With PBEsol ΔSCF on r2SCAN geometries, we obtain for the V_C–Ti_Si pair in 4H-silicon carbide (4H polytype, charge -2, on the C site with 4 Si at 1.88 to 1.90 Å and the Si site with 4 C at 1.88 to 1.89 Å, atom: Ti with 3 C at 2.12 to 2.19 Å and 3 Si at 2.59 to 2.64 Å, part of the defect) (remark: such values missed their lab check, which had only other elements) a Ti 2p core-level shift with respect to Ti_Si in the 0 charge state of -1.57 eV. With PBEsol ΔSCF on r2SCAN geometries, we obtain for a Ti atom (bonded to 1 O at 1.81 Å and 5 N at 2.04 to 2.23 Å; bonded to the added O; in the electrode's outer plane) at interstitial O (1.8 Å into the amorphous Ta2O5 from the electrode's outer plane) in a stack of amorphous Ta2O5 between TiN(001) electrodes with 5.2 more O per nm² (remark: atoms' shifts narrowly missed their lab check; one small model of the interface; includes a wider rearrangement of the stack; atoms move off their sites) a Ti 2p core-level shift relative to the same atom in the defect-free structure of 0.44 eV, a Ti 2p ΔBE, initial-state part (with defect minus without, same atom) of 0.14 eV and a final-state relaxation contribution to the Ti 2p BE shift vs. the same atom with no defect of 0.30 eV. Calculations on the Ti_Al–Ca_Al pair in aluminum nitride (charge 0, atom: Ti with 4 N at 1.85 to 1.96 Å, part of the defect) with r2SCAN ΔSCF (remark: such values missed their lab check, which had only other elements) yield a Ti 2p core-level shift with respect to Ti_Al in the +1 charge state of -0.77 eV, an initial-state Ti 2p binding-energy shift with respect to the Ti_Al defect with charge +1 of -0.79 eV and a final-state relaxation contribution to the Ti 2p BE shift (reference: Ti on the Al sublattice at charge +1) of 0.02 eV. With r2SCAN ΔSCF, we obtain for the Tc_Ti defect in tetragonal STO (charge +3, atom: Ti with 6 O at 1.93 to 2.00 Å, 5.5 Å from the defect) (remark: such values missed their lab check, which had only other elements) a Ti 2p core-electron binding energy shift (ΔCEBE) relative to the pristine lattice of 0.10 eV, an initial-state contribution to the Ti 2p core-level shift relative to the perfect crystal of 0.08 eV and a screening contribution to the Ti 2p binding-energy shift with respect to the pristine crystal of 0.02 eV.